compound & symmetry & case & functional & ionization energy [eV] \\
\hline
In$_2$SrP$_2$(11-20) & R-3m, No. 166 & thickness t = 4.1 Å & r2SCAN+D3(BJ)-ATM & 3.88 \\
ZnHg$_3$Se$_2$Te$_2$(11-20) & R3m, No. 160 & thickness t = 11.0 Å & HISS & 5.77 \\
ZnHg$_2$STe$_2$(100) & I-4m2, No. 119 & thickness t = 10.9 Å & r2SCAN+D3(BJ)-ATM & 5.19 \\
ZnP2 & Pna21 & (100) surface, 18.4 Å film & WC & 4.97 \\
SnSr$_2$S$_3$(100) & C2/c, No. 15 & thickness t = 12.6 Å & DFT (r2SCAN) & 2.99 \\
AlP3 & R-3m & (10-11) surface, 10.2 Å film & r2SCAN+rVV10 & 4.82 \\
PtCaP(110) & Pmc2$_1$, No. 26 & thickness t = 3.8 Å & r2SCAN+D3(BJ) & 2.59 \\
SrSeO$_3$(100) & Pnma, No. 62 & thickness t = 12.5 Å & DFT (PBEsol) & 5.63 \\